Computed values

formula	space group	case	functional	remark	result
monoclinic Hf3Ti4GeO16	P2/c	-	r2SCAN	-	density 7.01 g/cm³; E_compound − E_competing phases 22 meV/atom; cohesive energy 6.93 eV/atom
tetragonal Cu2CdSiS4	P-42m	(001) facet	r2SCAN	-	VBM depth below vacuum 4.75 eV
tetragonal hafnium monoboride	I41/amd	-	r2SCAN	-	average volume per atom 12.9 Å³/atom
trigonal lithium silver titanium selenide LiAg3Ti2Se6	P31m	-	r2SCAN+rVV10	-	calculated bandgap energy 0.55 eV
orthorhombic AlSiCN	Pmc21	-	r2SCAN	-	modulus of rigidity (G) 163 GPa; modulus of elasticity in tension 391 GPa
orthorhombic Y3As2Se	Immm	(103) facet	r2SCAN	-	surface energy γ 0.71 J m-2
Ti8C2N	C2/m	-	isotropic Eliashberg theory in r2SCAN	-	superconducting Tc within the isotropic approximation to Eliashberg theory 0.3 K
tetragonal yttrium indium silicide Y2InSi2	P4/mbm	-	revTPSS	-	density 5.46 g/cm³; DOS at EF 0.30 per eV per atom
ScTa2S6	C2/m	(001) surface	r2SCAN+rVV10	-	surface energy γ 0.18 J m-2
tetragonal calcium magnesium mercury silicide CaMg4HgSi	P4/mmm	(101) facet	r2SCAN	perhaps lowered by a distortion	surface energy γ 0.56 J m-2
Ca2V2O7	P-1	-	r2SCAN+U	-	modulus of rigidity (G) 25 GPa; modulus of elasticity in tension 65 GPa
hexagonal Tm-Re-Al compound Tm2ReAl3	P63/mmc	-	anisotropic Eliashberg theory in r2SCAN	-	superconducting transition temperature from anisotropic Eliashberg theory with the r2SCAN functional 0.0 K
orthorhombic tungsten ruthenium boride WRuB6	Imm2	(011) facet	r2SCAN	-	surface energy γ 3.18 J m-2
cubic Mg-Pd-Sn compound MgPdSn	F-43m	-	r2SCAN	-	calculated bandgap energy 0.00 eV
orthorhombic Ca-Ni-Ga compound Ca3Ni2Ga3	Cmcm	-	r2SCAN	-	formation energy from the elements -0.45 eV/atom
trigonal Bi2In2Ga3SnO11	P3m1	-	r2SCAN	-	magnetic moment per atom 0.00 μB per atom
monoclinic CdInGaSnN4	Pc	(100) facet	r2SCAN+rVV10	-	surface energy γ 1.78 J m-2
rhombohedral KAg3Sn4Si6As12	R3m	temperature: 300, mass of: K, mass: 85.5	Boltzmann equation in r2SCAN+rVV10, with K's mass set to 85.5	-	average lattice thermal conductivity at 300 K (BTE, r2SCAN) with the atomic mass of one element changed 0.91 W/(m·K); largest eigenvalue of κ_lat (r2SCAN, phonon BTE, T = 300 K, one element's mass altered) 0.91 W/(m·K); κ_lat along the lowest-conductivity axis (T = 300 K, BTE, r²SCAN, mass of one atomic species changed) 0.90 W/(m·K); lattice thermal conductivity anisotropy κ_max/κ_min at 300 K with one element's mass changed (BTE, r2SCAN) 1.01; orientationally averaged lattice thermal conductivity κl at 300 K with monoisotopic elements and mass substitution on one species (Peierls–Boltzmann equation, r2SCAN) 0.92 W/(m·K); mean relative phonon linewidth at 300 K (BTE, r2SCAN, one element's mass changed) 1.48 %
orthorhombic Be2TiGeN4	Pmn21	temperature: 300, grain: 20	Boltzmann equation in PET-MAD, on a structure that the potential relaxed and DFT didn't	-	κl,avg (grain size 20 nm, 300 K, MLIP-BTE) 8.81 W/(m·K)
cubic cobalt aluminum germanide Co2AlGe	Fm-3m	-	r2SCAN	-	density 7.85 g/cm³; E_compound − E_competing phases 56 meV/atom; cohesive energy 4.50 eV/atom; DOS at EF 0.27 per eV per atom
trigonal Si2OS3	P-31m	-	a learned potential, harmonic, on a structure that the potential relaxed and DFT didn't	-	lowest Γ-point optical phonon frequency from a machine-learned potential (negative if imaginary) 58 cm⁻¹; highest zone-centre mode wavenumber from an ML force field neglecting LO/TO splitting 1184 cm⁻¹; lowest cell-doubling zone-boundary phonon frequency (MLIP, imaginary modes shown as negative) 22 cm⁻¹; frequency of the most unstable phonon mode with a machine-learned interatomic potential (negative, or 0 if all modes are stable) 0 cm⁻¹; highest phonon wavenumber calculated with a machine-learning force field 1269 cm⁻¹; MLIP-predicted mean phonon wavenumber 370 cm⁻¹
SF4	Fdd2	-	the Bethe-Salpeter equation for an X-ray absorption spectrum (on r2SCAN's bands)	-	BSE-calculated cross-section σ at the first peak of the sulfur K-edge NEXAFS spectrum 0.71 Mb
cubic In4ON3	P-43m	-	r2SCAN+rVV10	-	density 6.78 g/cm³; E_compound − E_competing phases 107 meV/atom; cohesive energy 3.88 eV/atom; DOS at EF 0.15 per eV per atom
tetragonal lithium oxide	P42/mnm	-	HSE06	-	calculated lowest direct bandgap 5.21 eV